K5RbAu2Br4 [#5]; HSE06; mean bond length at the Rb site for 6-fold coordination 3.459 Å; mean bond length at the K site for 6-fold coordination 3.378 Å
KRbCd2Ir2Cl12 [C2]; HSE06; mean bond length at the Rb site for 6-fold coordination 3.267 Å; mean bond length at the K site for 6-fold coordination 3.242 Å